HSE06 ΔSCF on r2SCAN+rVV10 geometries gives an O atom (bonded to C; accepting 2 H bonds from O) of intact adsorbed CF3COOH on α-Al2O3 (0001) (hydroxylated, bridging OH: 15.3 nm⁻²) (adsorbed at a surface density of 0.73 × 10¹⁴ per cm²) (remark: its lab check passed, but had no case like this; partly dissociated, with a bond stretched by over 18%) a core-level O 1s binding energy (from the vacuum level of the adsorbate-free surface, calibrated to one measured line) of 536.66 eV and a core-level O 1s binding-energy shift (relative to the substrate's own line) of 2.50 eV.